Calculated properties

We ran GGA-PBE on WMoO4 (#65) (+0.75% axial strain in the [010] direction) (remark: without LO-TO splitting) and found that its maximum zone-center phonon frequency (no LO-TO splitting) is 697 1/cm.

When SnGeS4 (P-3m1) is calculated with LDA, the directionally averaged hole effective mass (harmonic mean) is 0.520 mₑ, the Voigt–Reuss–Hill shear modulus is 26.46 GPa, the E_VRH is 66.19 GPa, the c11 is 149.9 GPa and the c12 is 44.82 GPa.

When Si11GeN16 (#1) (-2% axial strain in the [001] direction) is calculated with r²SCAN, the calculated Eg is 5.12 eV.

We ran LDA+U on BiFeO3 (#99) (remark: doubtful) and found that its directionally averaged hole effective mass (harmonic mean) is 2.131 mₑ.